First-principles data

1. N2O* dissociation to N2* and O* on Ru(0001) with 1.9 preadsorbed methylcyclopentadienyl groups per nm², 1.59 nm² cell: rev-vdW-DF2 N-O bond length in the transition state (breaking bond) 1.69 Å, ν_imag of the transition state (magnitude, slab frozen) 439 cm⁻¹, net Bader charge of the adsorbate at the transition state -1.32 e, ΔZPE‡ (forward) -0.03 eV